First-principles data

1. Lu2NiSi3 (Pnnm): GGA-PBE E_f -0.7 eV per atom
2. TaHf3Se7Te (P3m1, trigonal): r2SCAN meta-GGA (remark: doubtful: it includes the strain energy of another functional's geometry) E_f -1.3 eV per atom
3. V5LaO12 (R-3m, rhombohedral): PBE+U E_f -2.4 eV per atom
4. AlGa3Sb4 (P-43m): PET-OMAD-S (machine-learned potential) E_f -0.1 eV per atom